Task: estimate the r2SCAN+U+rVV10 result for MnMoO4 (I-4, No. 82).
Answer: effective mass of electrons in the (001) plane 4.8 m₀ and electron effective mass along the c axis 2.7 m₀

Task: estimate the r²SCAN result for Y2PdAl8 (P4/mmm, No. 123).
Answer: Y 4d PDOS at E_F (states/eV/Y atom) 0.43, Pd 4d PDOS at E_F (states/eV/Pd atom) 0.11 and Al 3p PDOS at E_F (states/eV/Al atom) 0.19

Task: estimate the r2SCAN+U result for Mn3Cr3Te2O16 (P1, No. 1).
Answer: m_e* 2.10 m₀

Task: estimate the HSE result for K2PaSe3 (C2/m, No. 12).
Answer: computed band gap E_g 2.52 eV

Q: What does r2SCAN+rVV10 give for Pa2CI2 (P-3m1)?
A: The cell volume per atom is 26.1 A^3/atom.

Task: estimate the r²SCAN result for V3RhC (C2/m, No. 12).
Answer: cell volume per atom 12.1 A^3/atom

Task: estimate the r2SCAN+rVV10 result for SrY4Se5 (C2/m, No. 12).
Answer: spectral reflectance R(λ) at 450 nm 8 %, spectral reflectance R(λ) at 550 nm 46 %, spectral reflectance R(λ) at 633 nm 67 % and spectral reflectance R(λ) at 650 nm 70 %

Q: What does HSE give for Ba2CaPdO6 (Fm-3m)?
A: The computed E_g^dir is 0.27 eV.

Q: What does r2SCAN+rVV10 shifted to the HSE06 gap give for MgCd5Cl12 (C2/m, No. 12)?
A: The zero-frequency electronic refractive index is 1.82, the ε_∞ is 3.33, the real part of the complex refractive index at 589 nm is 1.86, the long-wavelength birefringence is 0.040, the 589 nm birefringence is 0.042 and the V-number is 39.

Q: What does r2SCAN+rVV10 give for C32H16CuF12N8Sb2 (P-1, No. 2)?
A: The current spin polarization is -61 %.

Q: What does r2SCAN+rVV10 give for La4Se5S (Immm)?
A: The average QTAIM charge of La is 1.87 e, the average QTAIM charge of Se is -1.23 e and the average QTAIM charge of S is -1.35 e.

Q: What does HSE give for Cs2TlVI6 (C2/m, No. 12)?
A: The computed band gap E_g is 1.86 eV.